Simulation summary

Formula	Symmetry	Method	Result
Mn-Fe-Ga compound Mn2Fe3Ga3	Pmmm	DFT (r2SCAN)	resistivity times mean free path along worst axis 15.9 ×10⁻¹⁶ Ω m²; spin polarisation of current 66 %
Ni-Al compound Ni2Al5	C2/c	DFT (r2SCAN)	resistivity times mean free path along worst axis 22.6 ×10⁻¹⁶ Ω m²
Y-Nb-Ga compound YNb2Ga4	I4/mmm	DFT (r2SCAN)	resistivity times mean free path along worst axis 21.5 ×10⁻¹⁶ Ω m²
Y7Pd2Se2 (yttrium palladium selenide)	Imm2	DFT (r2SCAN)	resistivity times mean free path along worst axis 96.4 ×10⁻¹⁶ Ω m²; spin polarisation of current 40 %
La2InF2 (lanthanum indium fluoride)	I4/mmm	DFT (r2SCAN)	resistivity times mean free path along worst axis 92.2 ×10⁻¹⁶ Ω m²
Hf2ZrGaN (hafnium zirconium gallium nitride)	Cmcm	DFT (r2SCAN)	resistivity times mean free path along worst axis 40.7 ×10⁻¹⁶ Ω m²
La2AgAl4Ge3	P-4m2	DFT (r2SCAN)	resistivity times mean free path along worst axis 22.2 ×10⁻¹⁶ Ω m²
V2MoB6 (vanadium molybdenum boride)	P6/mmm	DFT (r2SCAN)	resistivity times mean free path along worst axis 10.9 ×10⁻¹⁶ Ω m²
V-Ga compound V6Ga5	P6_3/mmc	DFT (r2SCAN)	resistivity times mean free path along worst axis 33.7 ×10⁻¹⁶ Ω m²; spin polarisation of current 14 %
Sc4Ga2S (scandium gallium sulfide)	C2/m	DFT (r2SCAN)	resistivity times mean free path along worst axis 32.4 ×10⁻¹⁶ Ω m²
In4GaSn4	P2/m	DFT (r2SCAN)	resistivity times mean free path along worst axis 10.8 ×10⁻¹⁶ Ω m²
Ag5Br7 (silver bromide)	P-1	r²SCAN+rVV10	resistivity times mean free path along worst axis 211 ×10⁻¹⁶ Ω m²
Pd8P2Te	C2/m	DFT (r2SCAN)	resistivity times mean free path along worst axis 23.4 ×10⁻¹⁶ Ω m²
CaNiAs (calcium nickel arsenide)	P6_3/mmc	DFT (r2SCAN)	resistivity times mean free path along worst axis 50.2 ×10⁻¹⁶ Ω m²; spin polarisation of current -11 %
CaYB12 (calcium yttrium boride)	P4/mmm	DFT (r2SCAN)	resistivity times mean free path along worst axis 40.2 ×10⁻¹⁶ Ω m²
Pd-Au-In compound Pd4Au3In	I4/mmm	DFT (r2SCAN)	resistivity times mean free path along worst axis 22.9 ×10⁻¹⁶ Ω m²